| compound | symmetry | theory | remark | ΔE_mix vs. R3 MoCo3Si4 and R3 MoCo3Ge4 [meV atom⁻¹] |
|---|---|---|---|---|
| MoCo3Si3Ge | P1 | WC | doubtful: it includes the strain energy of another functional's geometry | 17.82 |
| MoCo3SiGe3 | P1 | WC | doubtful: it includes the strain energy of another functional's geometry | 9.961 |